crystal	case	functional	remark	result
fluorinated HfO2(-111) (monoclinic, rearranged, with F) following O → 2 F substitution at 0.8 sites/nm²	reaction O(surface) + F2(g) → 2 F(surface) + 1/2 O2(g), surface unit cell of 1.31 nm²	r2SCAN+rVV10	not checked against measurements; a rebuilt layer, which a real surface needn't reach	mean reaction energy (from zero up to this coverage) -4.45 eV
hydroxylated β-Ga2O3(010), with 5.8 terminal OH and 5.8 bridging OH per nm², after replacing 8.7 OH per nm² by F	reaction OH(surface) + 1/2 F2(g) → F(surface) + 1/2 O2(g) + 1/2 H2(g), 1.37 nm² cell	RPBE//r2SCAN+rVV10	not checked against measurements; a rebuilt layer, which a real surface needn't reach	mean reaction energy (from zero up to this coverage) -0.64 eV
germanium (100) surface, initially bare with p(2×2) buckled dimers, with 4.7 × 10¹⁴ Cl atoms/cm² adsorbed	reaction HCl(g) → Cl(surface) + 1/2 H2(g), surface unit cell of 1.28 nm²	r2SCAN+rVV10	this method missed its lab check on metals	mean reaction energy (from zero up to this coverage) -1.29 eV
F-modified α-Al2O3(0001) with 15.3 nm⁻² bridge-bonded F, after 2:1 F-for-O substitution of 4.4 O nm⁻²	reaction O(surface) + 2 HF(g) → 2 F(surface) + H2O(g), surface unit cell of 1.37 nm²	HSE06//r2SCAN+rVV10	not checked against measurements; a rebuilt layer, which a real surface needn't reach	mean reaction energy (from zero up to this coverage) -0.62 eV; mean reaction energy (from 2.9 per nm² up to this coverage) -0.99 eV
clean Mo(100) surface after uptake of 15.2 S atoms/nm²	reaction 1/2 S2(g) → S(surface), surface unit cell of 0.79 nm²	rev-vdW-DF2//r2SCAN+rVV10	r2SCAN+rVV10 missed its lab check; a rebuilt layer, which a real surface needn't reach; r2SCAN+rVV10's magnetism here may be an artefact	mean reaction energy (from zero up to this coverage) -2.90 eV; mean reaction energy (from 10.1 per nm² up to this coverage) -1.51 eV
initially bare Ir(100), after adsorbing 6.8 H per nm²	reaction 1/2 H2(g) → H(surface), 1.18 nm² cell	rev-vdW-DF2//r2SCAN+rVV10	r2SCAN+rVV10 missed its lab check	mean reaction energy (from zero up to this coverage) -0.65 eV; mean reaction energy (from 3.4 per nm² up to this coverage) -0.63 eV
initially bare MgO(100), after replacing 11.4 O per nm² by 2 F each	reaction O(surface) + 2 HF(g) → 2 F(surface) + H2O(g), 1.41 nm² cell	r2SCAN+rVV10	not checked against measurements; a rebuilt layer, which a real surface needn't reach; the slab may be too thin	mean reaction energy (from zero up to this coverage) -2.23 eV; mean reaction energy (from 8.5 per nm² up to this coverage) -1.74 eV
AlN(10-10), with one F on each top Al and one H on each top N, after adsorbing 1.1 HF per nm²	reaction HF(g) → HF(surface, split or whole), 0.93 nm² cell	rev-vdW-DF2//r2SCAN+rVV10	not checked against measurements	mean reaction energy (from zero up to this coverage) -0.45 eV
initially clean diamond(100)-(2×1) with symmetric dimers after adsorption of 7.9 H atoms per nm²	reaction 1/2 H2(g) → H(surface), surface unit cell of 1.01 nm²	HSE06//r2SCAN+rVV10	r2SCAN+rVV10 missed its lab check on metals; r2SCAN+rVV10's magnetism here may be an artefact	mean reaction energy (from zero up to this coverage) -2.11 eV; mean reaction energy (from 4.0 per nm² up to this coverage) -2.10 eV
initially bare Cu(110), after adsorbing 16.7 H per nm²	reaction H(g) → H(surface), 0.72 nm² cell	RPBE//r2SCAN+rVV10	r2SCAN+rVV10 missed its lab check; a rebuilt layer, which a real surface needn't reach	mean reaction energy (from zero up to this coverage) -2.24 eV
originally adsorbate-free Si(100) with buckled dimer rows in p(2×2) order, with 5.1 HCl nm⁻² added by adsorption	reaction HCl(g) → HCl(surface, split or whole), surface unit cell of 1.18 nm²	rev-vdW-DF2//r2SCAN+rVV10	r2SCAN+rVV10 missed its lab check on metals; a rebuilt layer, which a real surface needn't reach	mean reaction energy (from zero up to this coverage) -2.10 eV; mean reaction energy (from 3.4 per nm² up to this coverage) -0.83 eV
hydroxylated (0001) face of hexagonal-phase La2O3 in a rearranged configuration with OH, after exchanging 7.5 OH per square nanometer for chlorine	reaction OH(surface) + HCl(g) → Cl(surface) + H2O(g), surface unit cell of 1.20 nm²	r2SCAN+rVV10	not checked against measurements; a rebuilt layer, which a real surface needn't reach	mean reaction energy (from zero up to this coverage) -0.76 eV; mean reaction energy (from 5.0 per nm² up to this coverage) -0.36 eV
initially bare wurtzite ZnO(10-10) slab with 0.7 adsorbed HF per nm²	reaction HF(g) → HF(surface, split or whole), surface unit cell of 1.34 nm²	HSE06//r2SCAN+rVV10	not checked against measurements	mean reaction energy (from zero up to this coverage) -1.33 eV
α-cristobalite SiO2(101) with 4.9 F per nm², after adsorbing 3.7 HF per nm²	reaction HF(g) → HF(surface, split or whole), 1.63 nm² cell	RPBE//r2SCAN+rVV10	not checked against measurements; a rebuilt layer, which a real surface needn't reach	mean reaction energy (from zero up to this coverage) -0.32 eV; mean reaction energy (from 2.5 per nm² up to this coverage) -0.74 eV
MoS2 monolayer with an Cl adatom density of 2.9 nm⁻²	reaction HCl(g) → Cl(surface) + 1/2 H2(g), surface unit cell of 1.40 nm²	HSE06//r2SCAN+rVV10	not checked against measurements; a rebuilt layer, which a real surface needn't reach; this coverage is unstable against its neighbours, or a lower structure was missed	mean reaction energy (from zero up to this coverage) 1.78 eV
hydroxylated cubic bixbyite In2O3(111) (initial bridging OH density 3.4 nm⁻²) at an adsorbed HCl coverage of 2.3 nm⁻²	reaction HCl(g) → HCl(surface, split or whole), surface unit cell of 1.78 nm²	HSE06//r2SCAN+rVV10	not checked against measurements; a rebuilt layer, which a real surface needn't reach	mean reaction energy (from zero up to this coverage) -1.65 eV; mean reaction energy (from 1.1 per nm² up to this coverage) -1.41 eV